Computed values

At the r2SCAN level, vanadium at the Si position in Ni2ZrSi2 [#139] (1 of 10 replaced) shows a substitution energy of 2.85 eV.
According to r2SCAN, Ge at the Tl position (Ge_{Tl}) in Tl2PdF6 [#225] (1 of 8 replaced) has a substitution energy of 0.64 eV.
At the HSE06 level, C at the P position (C_{P}) (next to 3 Al and 1 Ga) in ordered Ga2.5Al1.5N3P [#8] (1 of 4 replaced) (remark: doubtful: it includes the strain energy of another functional's geometry) shows a substitution energy of 0.58 eV.
At the r2SCAN level, N at the S position (N_{S}) in ordered KLiS0.5Se0.5 [#99] (1 of 4 replaced) shows a substitution energy of 5.26 eV.
At the LDA level, Si at the Ga position (Si_{Ga}) (next to 1 Ga, 1 S and 2 Te) in a sheet of ordered GaTe0.5S0.5 (1 of 16 replaced) (remark: doubtful) shows a substitution energy of 1.28 eV.
At the vdW-DF-cx level, Zn at the Sb position (Zn_{Sb}) (3-fold site) in Sb2AsS2 [#12] (1 of 12 replaced) (remark: doubtful: it includes the strain energy of another functional's geometry) shows a substitution energy of 0.85 eV.
At the MS0 level, Nb at the W position (Nb_{W}) in Mo3WTa [#107] (1 of 5 replaced) (remark: doubtful: it includes the strain energy of another functional's geometry) shows a substitution energy of -0.31 eV.
According to r2SCAN+rVV10, F substituting for O in infinite-layer SrCuO2 [P4/mmm] (1 in 16) has a substitution energy of -1.66 eV.
According to PBEsol, C at the B position (C_{B}) (next to 1 As and 3 P) in B7P2As3Sb2 [#160] (1 of 28 replaced) has a substitution energy of 2.76 eV.
According to r2SCAN+D3(BJ), Br at the Se position (Br_{Se}) (site 2 of 6) in ordered Hf0.25Zr0.75Se1.5Te0.5 [#156] (1 of 18 replaced) has a substitution energy of 0.09 eV.
At the optB88-vdW level, Pb at the In position (Pb_{In}) (site 7 of 7) in ordered In0.875Ga0.125P0.75As0.25 [#156] (1 of 21 replaced) (remark: doubtful: it includes the strain energy of another functional's geometry) shows a substitution energy of 1.08 eV.
At the PBEsol level, Ge at the In position (Ge_{In}) (site 2 of 2) in Ga2In4P3Sb3 [#1] (1 of 8 replaced) (remark: doubtful) shows a substitution energy of 0.82 eV.
At the PBEsol level, C substituting for N (site 4 of 6) in AlB2N3 [Pm] (1 in 36) (remark: doubtful: the cell isn't fully relaxed) shows a substitution energy of 3.78 eV.
According to LDA, Ti at the In position (Ti_{In}) in β-indium monoselenide (1 of 16 replaced) (remark: doubtful: it includes the strain energy of another functional's geometry) has a substitution energy of 0.40 eV.
According to PBEsol, Ni substituting for Pt in LaPtCu4 [P-6m2] (1 in 6) has a substitution energy of 1.02 eV.
At the PBEsol level, Pb at the Si position (Pb_{Si}) (site 2 of 3) in SnPt3La2Si4 [#21] (1 of 12 replaced) shows a substitution energy of 2.27 eV.